| crystal | system | theory | remark | result |
|---|---|---|---|---|
| amorphous oxide with a metal composition of In:Ga:Zn = 5:1:6 | Zn atom (bonded to 5 O; 3.97 Å from the defect) at an O vacancy holding two H (charge 0; as two H on metals; the missing O was bonded to 1 In and 3 Zn; nearest metals Zn at 1.9 Å, Zn at 1.9 Å, In at 2.1 Å, Zn at 2.2 Å and In at 3.6 Å) | r²SCAN | such values missed their lab check; a learned potential made the glass | ⁶⁷Zn quadrupole coupling constant (C_Q) 21.2 MHz; EFG asymmetry parameter η 0.89 |
| InGaZnO$_4$ in a low-density amorphous state at 4.75 g/cm³ | Zn atom (bonded to 4 O at 1.92 to 2.05 Å), defect-free, quenched sample 6 | LAK on r²SCAN geometries | such values missed their lab check; a learned potential made the glass | ⁶⁷Zn quadrupole coupling constant (C_Q) 21.4 MHz |
| amorphous oxide with a metal composition of In:Ga:Zn = 1:3:6 | Zn atom (bonded to 4 O at 1.91 to 2.03 Å), defect-free, quenched sample 1 | HSE06 on r²SCAN geometries | such values missed their lab check; a learned potential made the glass | ⁶⁷Zn quadrupole coupling constant (C_Q) 18.6 MHz |
| amorphous Ga-Zn oxide (Ga:Zn = 5:1) | Zn atom (bonded to 5 O at 1.96 to 2.26 Å), defect-free, quenched sample 1 | r²SCAN with semicore states | such values missed their lab check; a learned potential made the glass | ⁶⁷Zn quadrupole coupling constant (C_Q) 16.0 MHz |
| amorphous oxide with a metal composition of In:Ga:Zn = 1:3:2 | Zn atom (bonded to 4 O at 1.85 to 2.04 Å), defect-free, quenched sample 4 | r²SCAN | such values missed their lab check; a learned potential made the glass; the sign means little, as η is near 1 | ⁶⁷Zn quadrupole coupling constant (C_Q) -29.1 MHz; EFG asymmetry parameter η 0.95 |
| amorphous In-Ga-Zn oxide (In:Ga:Zn = 2:1:2) | Zn atom (bonded to 5 O at 2.01 to 2.27 Å), defect-free, quenched sample 1 | r²SCAN | such values missed their lab check; a learned potential made the glass | ⁶⁷Zn quadrupole coupling constant (C_Q) -13.8 MHz; EFG asymmetry parameter η 0.35 |
| amorphous oxide with a metal composition of In:Ga:Zn = 3:1:2 | Zn atom (bonded to 4 O; 2.88 Å from the defect) at an O vacancy holding two H (charge +2; as one H on metal and a hydroxyl; the missing O was bonded to 2 In, 1 Ga and 1 Zn; nearest metals In at 2.0 Å, In at 2.2 Å, Ga at 2.2 Å, Zn at 2.9 Å and Ga at 3.4 Å) | LAK on r²SCAN geometries | such values missed their lab check; a learned potential made the glass | ⁶⁷Zn quadrupole coupling constant (C_Q) -30.0 MHz |
| amorphous oxide with a metal composition of In:Ga:Zn = 1:1:4 | Zn atom (bonded to 4 O; 3.94 Å from the defect) at an O vacancy holding one H (charge -1; as H on metal; the missing O was bonded to 1 In, 1 Ga and 1 Zn; nearest metals Ga at 2.0 Å, In at 2.1 Å, Zn at 2.4 Å, In at 3.2 Å and Zn at 3.5 Å) | LAK on r²SCAN geometries | such values missed their lab check; a learned potential made the glass; it may ionize in a larger cell; metals trap two of the electrons, and in HSE06 such forms are almost never as stable as charge +1; the sign means little, as η is near 1 | ⁶⁷Zn quadrupole coupling constant (C_Q) -14.7 MHz |
| a-InZnO (In:Zn = 1:3) | Zn atom (bonded to 4 O at 1.97 to 2.01 Å), defect-free, quenched sample 2 | r²SCAN | such values missed their lab check; a learned potential made the glass | ⁶⁷Zn quadrupole coupling constant (C_Q) 12.1 MHz; EFG asymmetry parameter η 0.41 |
| amorphous In-Zn oxide (In:Zn = 1:1) | Zn atom (bonded to 4 O at 1.92 to 2.11 Å), defect-free, quenched sample 1 | LAK on r²SCAN geometries | such values missed their lab check; a learned potential made the glass | ⁶⁷Zn quadrupole coupling constant (C_Q) 24.8 MHz |
| amorphous oxide with a metal composition of In:Ga:Zn = 4:2:3 | Zn atom (bonded to 4 O; 2.32 Å from the defect) at interstitial H (charge +1; as a hydroxyl; nearest metals Zn at 2.3 Å, In at 2.6 Å, In at 2.6 Å, Zn at 2.6 Å and In at 3.0 Å) | r²SCAN | such values missed their lab check; a learned potential made the glass; the structure isn't a minimum in HSE06; includes a lasting rearrangement of the glass | ⁶⁷Zn quadrupole coupling constant (C_Q) 26.9 MHz; EFG asymmetry parameter η 0.76 |
| amorphous oxide with a metal composition of In:Ga:Zn = 4:1:1 | Zn atom (bonded to 4 O; 3.00 Å from the defect) at an O vacancy holding one H (charge +1; as H on metal; the missing O was bonded to 3 In and 1 Ga; nearest metals In at 2.1 Å, Ga at 2.2 Å, In at 2.3 Å, In at 2.7 Å and Zn at 3.0 Å) | r²SCAN | such values missed their lab check; a learned potential made the glass | ⁶⁷Zn quadrupole coupling constant (C_Q) 25.4 MHz; EFG asymmetry parameter η 0.84 |
| a-InZnO (In:Zn = 1:5) | Zn atom (bonded to 4 O at 1.93 to 2.01 Å) (the lower in coupling of 2 such), defect-free, quenched sample 1 | r²SCAN with semicore states | such values missed their lab check; a learned potential made the glass | ⁶⁷Zn quadrupole coupling constant (C_Q) -19.4 MHz |
| amorphous oxide with a metal composition of In:Ga:Zn = 1:1:2 | Zn atom (bonded to 4 O at 1.90 to 2.03 Å) (the lower in coupling of 2 such), defect-free, quenched sample 1 | r²SCAN with semicore states | such values missed their lab check; a learned potential made the glass; the sign means little, as η is near 1 | ⁶⁷Zn quadrupole coupling constant (C_Q) 14.2 MHz |
| amorphous Ga-Zn oxide (Ga:Zn = 1:2) | Zn atom (with a share of the trapped electrons; neighbours O at 1.97, 2.02 and 2.18 Å; nearest metal Zn at 2.45 Å; 1.6 Å from the defect) at an O vacancy holding one H (charge -1; as H on metal; the missing O was bonded to 1 Ga and 3 Zn; nearest metals Zn at 1.5 Å, Zn at 1.6 Å, Zn at 1.8 Å, Zn at 2.0 Å and Zn at 3.3 Å) | HSE06 on r²SCAN geometries | such values missed their lab check; a learned potential made the glass; metals trap two of the electrons, and in HSE06 such forms are almost never as stable as charge +1 | ⁶⁷Zn quadrupole coupling constant (C_Q) -22.2 MHz; EFG asymmetry parameter η 0.72 |
| amorphous oxide with a metal composition of In:Ga:Zn = 2:2:1 | Zn atom (bonded to 5 O; 3.62 Å from the defect) at interstitial H (charge +1; as a hydroxyl; nearest metals Ga at 2.5 Å, Zn at 2.6 Å, In at 2.8 Å, In at 2.8 Å and In at 3.0 Å) | r²SCAN | such values missed their lab check; a learned potential made the glass | ⁶⁷Zn quadrupole coupling constant (C_Q) 17.7 MHz; EFG asymmetry parameter η 0.29 |
| amorphous Ga-Zn oxide (Ga:Zn = 1:5) | Zn atom (with a share of the trapped electrons; neighbours O at 1.88, 1.99 and 2.09 Å; nearest metal Zn at 2.49 Å; 1.83 Å from the defect) at an O vacancy (charge 0; the missing O was bonded to 1 Ga and 3 Zn; nearest metals Zn at 1.3 Å, Zn at 1.6 Å, Zn at 1.8 Å, Ga at 2.3 Å and Zn at 3.3 Å) | LAK on r²SCAN geometries | such values missed their lab check; a learned potential made the glass | ⁶⁷Zn quadrupole coupling constant (C_Q) -14.6 MHz; EFG asymmetry parameter η 0.53 |
| amorphous In-Ga-Zn oxide (In:Ga:Zn = 1:2:1) | Zn atom (bonded to 5 O; 3.44 Å from the defect) at an O vacancy (charge 0; the missing O was bonded to 2 Ga and 1 Zn; nearest metals Ga at 1.5 Å, Ga at 1.6 Å, Zn at 2.1 Å, Zn at 3.4 Å and Ga at 3.5 Å) | r²SCAN | such values missed their lab check; a learned potential made the glass | ⁶⁷Zn quadrupole coupling constant (C_Q) 20.0 MHz; EFG asymmetry parameter η 0.81 |